We ran HSE06 hybrid DFT on Tc<sub>Sn</sub> in rutile SnO<sub>2</sub> (space group P4<sub>2</sub>/mnm, no. 136) (charge +1, spin 1, about C2h symmetry, nucleus: Sn with 6 O at 2.06 to 2.10 Å, 3.73 Å from the atom with the most spin, mean of 2 alike) (remark: the isotropic part lacks core polarization) and found that its principal ¹¹⁹Sn hyperfine coupling constant of smallest magnitude is -29.9 MHz, its ¹¹⁹Sn hyperfine A-tensor eigenvalue with the second-largest absolute value is -30.0 MHz and its largest-magnitude principal value of the ¹¹⁹Sn hyperfine tensor is -35.3 MHz.